First-principles data

| Formula | Space group | Case | Functional | Remark | Result |
|---|---|---|---|---|---|
| SiMeCl3 adsorbed on hydroxylated monoclinic HfO2(-111), with 2.3 terminal OH and 2.3 bridging OH per nm² | - | coverage 0.76 per nm², reacted: split into SiCH3Cl2 (on Hf and O) and Cl (on Hf), 1 Si-Cl bond opened | RPBE-D3//r²SCAN+rVV10 | not checked against measurements; other products may be lower | adsorption energy of the reacted state relative to the gas-phase molecule (negative if exothermic) -1.95 eV |
| electron-attachment-induced fragmentation of vapor-phase SiH<sub>2</sub>(CO) into SiH(CO)⁻ and neutral H | - | - | ωB97M-V//ωB97X-D3(BJ) | not checked against measurements | thermochemical threshold at 0 K 1.54 eV |
| reaction Ir(MeCp)(chd)(g) + 12 HCOOH(g) → Ir(s) + 24 CO(g) + 39/2 H2(g) | - | chd: 1,3-cyclohexadiene | ωB97M(2) with measured sublimation enthalpies | the same calculation in ωB97M-V missed its lab check | enthalpy of reaction at 298 K 18.45 eV |
| isolated system of one neutral boron atom and one neutral xenon atom | - | lowest electronic state found, the interaction energy over the bare nuclei's repulsion | scalar-relativistic r²SCAN | not checked against measurements | ratio of the interatomic potential to the unscreened nuclear Coulomb repulsion at 0.45 Å 0.0940; ratio of the interatomic potential to the unscreened nuclear Coulomb repulsion at 0.5 Å 0.0791; ratio of the interatomic potential to the unscreened nuclear Coulomb repulsion at 0.6 Å 0.0559; ratio of the interatomic potential to the unscreened nuclear Coulomb repulsion at 0.7 Å 0.0402; ratio of the interatomic potential to the unscreened nuclear Coulomb repulsion at 0.8 Å 0.0299; ratio of the interatomic potential to the unscreened nuclear Coulomb repulsion at 0.9 Å 0.0227 |
| amorphous HfAl2O5 | - | one H2O molecule, at one cell's bottleneck, centred 1.73 Å from the nearest atom of the undisturbed glass, closest contact H to O 1.30 Å | rev-vdW-DF2 on r²SCAN+rVV10 geometries | not checked against measurements; a learned potential made the glass; for the intact gas, which may also react with the glass; counted from a lower form of the glass | diffusion barrier (highest point on the lowest-barrier path through the glass, relative to the lowest-energy site) 2.14 eV |
| gaseous AsHMe | - | name: hydrido(methyl)arsenic | ωB97M-V without VV10//ωB97X-D3(BJ) | not checked against measurements | mean static electronic polarizability volume α′ 7.05 Å^3 |
| ZnEt2 adsorbed on bare RuAl(110) | - | coverage 1.00 per nm², intact | r²SCAN+rVV10 | at best metastable, as a reacted form is lower in r2SCAN+rVV10 | deformation energy of the substrate 0.41 eV; deformation energy of the adsorbate 0.63 eV; interaction energy of the strained adsorbate and surface in the distortion/interaction analysis -3.13 eV; ΔE<sub>c</sub>,nl on adsorption (nonlocal dispersion term) -0.58 eV |
| H_i near the Si<sub>3</sub>N<sub>4</sub>/Al<sub>0.25</sub>Ga<sub>0.75</sub>N interfaces (polar faces of Al<sub>0.25</sub>Ga<sub>0.75</sub>N) | - | 1.2 Å into the Al0.25Ga0.75N from interface 1, the metal face, (0001), of Al0.25Ga0.75N against Si3N4, bonded to 1 N at charge +1, bonded to 2 Al + 1 Ga at charge -1 | HSE | one site in one model; its depth differs with its charge | net spin moment of the cell at charge -1 0.00 μB; distance from the H atom to its nearest bonded neighbor, Al, in the -1 charge state 1.752 angstrom; intrinsic atomic orbital (IAO) partial charge of H in charge state -1 -0.29 e |
| O-terminated TiN(111) with 1 ML O on the sites of the next N layer and H on 1/3 of the O atoms | - | reaction O-H* + MoO2Cl2 → O-MoOCl2(OH)* at a full inhibitor layer of trimethoxy(propyl)silane (bound by Si(nPr)(OMe)3 + H* → SiC5H13O2* + CH4O; 1.8 per nm²), 1.62 nm² cell | optB88-vdW//r²SCAN+rVV10 | not checked against measurements | reaction energy with the products still adsorbed, referenced to the separated reactants -1.04 eV |
| H-free amorphous silicon oxycarbide with 9 at.% C (Si<sub>42</sub>C<sub>10</sub>O<sub>64</sub> model) | - | reaction Si-C + HF → Si-F + H-C of one molecule with one Si-C bond, lowest found in a search over such bonds | PBE0-D3(BJ) on r²SCAN+rVV10 geometries | barely checked against measurements; the glass is a bond-switching model; probably about 0.2 eV too low, to judge by coupled cluster on molecules | ΔE‡ (relative to the separated gas molecule and glass) 0.90 eV |
| tetragonal iridium(IV) oxide (IrO<sub>2</sub>) | No. 136 | Ru in solid solution, rich limits set by the pure elements or spontaneous vacancies, ignoring other compounds | r²SCAN | not checked against measurements | equilibrium E<sub>a</sub> for interstitial diffusion from the ground-state site, Ir-rich 5.52 eV; equilibrium E<sub>a</sub> for interstitial diffusion from the ground-state site, O-rich 8.38 eV |
| polar orthorhombic (Pca21) HfO2 with La on 12.5% of the cation sites and compensating vacancies on 3.12% of the O sites, with the dopants clustered on neighbouring sites | - | stress-free, Hf28La4O62 cell, single domain, axis 1 the long one and 3 along the polarization as counted from fluorite | r²SCAN | not checked against measurements; the polar phase is strongly distorted | elastic constant C<sub>11</sub> 318 GPa; elastic constant C<sub>22</sub> 373 GPa; elastic constant C<sub>33</sub> 377 GPa; elastic constant C<sub>23</sub> 137 GPa; elastic constant C<sub>13</sub> 115 GPa; elastic constant C<sub>12</sub> 131 GPa |